{"compound": "hexagonal Nb4GaC3 (niobium gallium carbide)", "space_group": "P63/mmc, #194", "method": "r2SCAN meta-GGA", "Re εr at 633 nm wavelength": 13, "imaginary part of the dielectric function at 633 nm": 36}
{"compound": "monoclinic MgAu2Zn2Ga2 intermetallic", "space_group": "C2/m, #12", "method": "r2SCAN meta-GGA", "Re εr at 633 nm wavelength": -2.5, "imaginary part of the dielectric function at 633 nm": 24}
{"compound": "tetragonal Sc2FeIr5B2 (scandium iron iridium boride)", "space_group": "P4/mbm, #127", "method": "r2SCAN meta-GGA", "Re εr at 633 nm wavelength": 15, "imaginary part of the dielectric function at 633 nm": 26}
{"compound": "tetragonal Ti2Nb2Rh intermetallic", "space_group": "I4/mmm, #139", "method": "r2SCAN meta-GGA", "Re εr at 633 nm wavelength": -9.7, "imaginary part of the dielectric function at 633 nm": 26}
{"compound": "monoclinic Ba4Ge2Bi5", "space_group": "P2/m, #10", "method": "r2SCAN+rVV10", "Re εr at 633 nm wavelength": 3.1, "imaginary part of the dielectric function at 633 nm": 13}
{"compound": "epsilon-cobalt monosilicide", "method": "r2SCAN meta-GGA", "Re εr at 633 nm wavelength": 10, "imaginary part of the dielectric function at 633 nm": 13}
{"compound": "monoclinic CsTl2ZrBr8 (cesium thallium zirconium bromide)", "space_group": "P2/m, #10", "method": "r2SCAN+rVV10", "Re εr at 633 nm wavelength": 3.9, "imaginary part of the dielectric function at 633 nm": 0.14}
{"compound": "orthorhombic V6WGe (vanadium tungsten germanide)", "space_group": "Amm2, #38", "method": "r2SCAN meta-GGA", "Re εr at 633 nm wavelength": 1.2, "imaginary part of the dielectric function at 633 nm": 24}
{"compound": "Mg2AgAu5", "space_group": "Pbam", "method": "r2SCAN meta-GGA", "Re εr at 633 nm wavelength": -13, "imaginary part of the dielectric function at 633 nm": 7.1}
{"compound": "La2Ni4AuSn3", "space_group": "P-4m2", "method": "r2SCAN meta-GGA", "Re εr at 633 nm wavelength": -4.7, "imaginary part of the dielectric function at 633 nm": 15}
{"compound": "orthorhombic Mo2B3 (molybdenum boride)", "space_group": "Cmcm, #63", "method": "r2SCAN meta-GGA", "Re εr at 633 nm wavelength": -12, "imaginary part of the dielectric function at 633 nm": 23}
{"compound": "tetragonal Y2Cu2Sn intermetallic", "space_group": "P4/mbm, #127", "method": "r2SCAN meta-GGA", "Re εr at 633 nm wavelength": 3.6, "imaginary part of the dielectric function at 633 nm": 15}
{"compound": "tetragonal Pd9In2Te (palladium indium telluride)", "space_group": "P4/mmm, #123", "method": "r2SCAN meta-GGA", "Re εr at 633 nm wavelength": -6.2, "imaginary part of the dielectric function at 633 nm": 28}
{"compound": "PrAlGe", "space_group": "I41md", "method": "r2SCAN meta-GGA", "Re εr at 633 nm wavelength": 1.9, "imaginary part of the dielectric function at 633 nm": 20}
{"compound": "trigonal GdSiI", "space_group": "P-3m1, #164", "method": "r2SCAN+rVV10", "Re εr at 633 nm wavelength": 2.3, "imaginary part of the dielectric function at 633 nm": 4.4}
{"compound": "BaPdCuSn2", "space_group": "P4/nmm", "method": "r2SCAN meta-GGA", "Re εr at 633 nm wavelength": -9.2, "imaginary part of the dielectric function at 633 nm": 12}